DFT results

| crystal | system | theory | remark | net charge on Zr from ground-state IAO population analysis [e] |
|---|---|---|---|---|
| monoclinic-phase (001) ZrO2 on top of a-SiO2 | Zr atom (bonded to 7 O at 2.05 to 2.27 Å; 6.3 Å into the monoclinic ZrO2 from the interface) in a stack | DFT-HSE06 | one small model of the interface | 1.60 |
| Hf0.5Zr0.5O2 on Si(001) with an interfacial SiO2 layer | Zr atom (bonded to 6 O at 1.98 to 2.39 Å; 3.7 Å into the amorphous Hf0.5Zr0.5O2 from the SiO2/Hf0.5Zr0.5O2 interface nearest the channel's lower face) in a stack | DFT-HSE06 | one small model of the interface | 1.62 |
| a-ZrO2-coated a-Al2O3 | Zr atom (bonded to 6 O at 2.02 to 2.38 Å; 2.4 Å from the defect's centre; 4.9 Å into the amorphous ZrO2 from the interface) at an O vacancy (charge 0; 3.1 Å into the amorphous ZrO2 from the interface) in a stack | DFT-HSE06 | one small model of the interface; includes a wider rearrangement of the stack | 1.60 |
| a-Hf0.5Zr0.5O2-coated a-SiO2 | Zr atom (bonded to 6 O at 1.95 to 2.22 Å; 1.3 Å into the amorphous Hf0.5Zr0.5O2 from the interface) in a stack | DFT-HSE06 | one small model of the interface | 1.60 |